Computed values

crystal  space group  system  functional  remark  result
wurtzite GaN  P63mc  B on Ga's site next to Mn on Ga's site, charge +1, spin 3/2, about C1 symmetry, nucleus: Ga with 4 N at 1.93 to 2.01 Å, 3.17 Å from the atom with the most spin  DD-PBE0 on HSE06 geometries  the isotropic part lacks core polarization  isotropic ⁶⁹Ga hyperfine coupling a 19.1 MHz; axial ⁶⁹Ga hyperfine coupling b (A∥ = a + 2b) 1.17 MHz
(CH<sub>3</sub>)<sub>3</sub>CNH<sub>2</sub>/Rh(111) precovered with hfac at a density of 1.3 nm⁻²  -  1.57 nm² cell, hfac: hexafluoroacetylacetonate  RPBE//rev-vdW-DF2  the same calculation in rev-vdW-DF2 missed its lab check on clean surfaces  adsorption energy (negative if bound) -0.33 eV
amorphous In-Ga-Zn-O (In:Ga:Zn = 1:2:1)  -  O atom (bonded to 1 In and 2 Ga; 1.59 Å from the defect) at interstitial H (charge +1; as a hydroxyl; nearest metals Zn at 2.3 Å, In at 2.4 Å, Ga at 2.6 Å, In at 2.6 Å and Ga at 2.8 Å)  HSE06 on r2SCAN geometries  such values missed their lab check; a learned potential made the glass  quadrupole coupling C_Q of ¹⁷O 3.97 MHz
Ni2Al3  P-3m1  free-standing 0.46 nm diameter [2-1-10] nanowire, 5 atoms per repeat, as Al3Ni2, 300 K, current along the wire  RPBE on rescaled r2SCAN geometries  not checked against measurements  ballistic conductance (Fermi level shifted by -0.2 eV) 2.96 G₀; ballistic conductance (Fermi level shifted by -0.1 eV) 3.00 G₀; ballistic conductance (Fermi level shifted by +0.1 eV) 2.99 G₀; ballistic conductance (Fermi level shifted by +0.2 eV) 3.03 G₀
SiH<sub>3</sub>Cl adsorbed on the CO-precovered Si-terminated Mo<sub>3</sub>Si(110) surface (3.0 CO/nm²)  -  in-plane cell area 1.35 nm²  rev-vdW-DF2  -  shortest bond from adsorbate Si to surface Mo 2.61 Å; shortest bond from adsorbate Si to surface Si 2.74 Å; shortest bond from adsorbate H to surface Mo 1.82 Å; longest Si-H bond length within the adsorbate 1.71 Å; Si-Cl bond length within the adsorbate 2.12 Å
α-cristobalite SiO<sub>2</sub>(101) surface with 4.9 single silanol groups/nm²  -  reaction O-Ta(NMe2)4* → O-Ta(NMe2)2(NMeCH2)* + HNMe2 (hydrogen transfer between ligands; following O-H* + Ta(NMe2)5 → O-Ta(NMe2)4* + HNMe2; the grafted Ta is bonded to one O of the surface), in-plane supercell area of 1.63 nm²  transition-state theory on rev-vdW-DF2//r2SCAN+rVV10  not checked against measurements; a lower path may exist  log10 of the rate constant of crossing the barrier in s⁻¹ (100 °C) -5.8; log10 of the rate constant of crossing the barrier in s⁻¹ (200 °C) -1.8; log10 of the rate constant of crossing the barrier in s⁻¹ (300 °C) 0.7; log10 of the rate constant of crossing the barrier in s⁻¹ (400 °C) 2.6
bond cleavage in SiCl<sub>4</sub>* forming SiCl<sub>3</sub>* + Cl* on Si-terminated tetragonal MoSi<sub>2</sub>(112) after preadsorption of 8.1 Cl atoms nm⁻²  -  in-plane cell area 1.24 nm²  harmonic transition-state theory on RPBE//rev-vdW-DF2  the layer has a lower arrangement that the search missed; the saddle has no imaginary mode on a rigid slab; the surface itself rearranges; the layer rearranges into a higher form than its reference, and a lower one may exist; may include a further rebuilding of the surface; the saddle is mainly another motion than the bond's breaking; may be too fast, as any rise to the separated fragments isn't counted  log10 of the reaction probability per collision from the gas (300 °C, if the layer doesn't block it) -38.2
amorphous HfO<sub>2</sub> with 6.7 OH per 100 Å², then with 6.7 OH per 100 Å² replaced by Br  -  recoil ejection of HfBr2 from the surface, outward normal recoil direction for the entire HfBr<sub>2</sub> unit, held by 2 Hf-O and 1 Hf-Br bonds to the surface, Hf 2.07 Å below the uppermost atom, 1.19 nm² slab at 0 K  r²SCAN  a learned potential made the glass  mean length of its Hf-O bonds to the surface (before the kick) 2.06 Å; length of its Hf-Br bond to the surface (before the kick) 2.65 Å; mean Hf-Br bond length within the group (before the kick) 2.49 Å; total Bader charge of the group (before the kick) 1.19 e; Bader charge of the kicked Hf (before the kick) 2.33 e; mean Bader charge of the Br bonded to it (before the kick) -0.59 e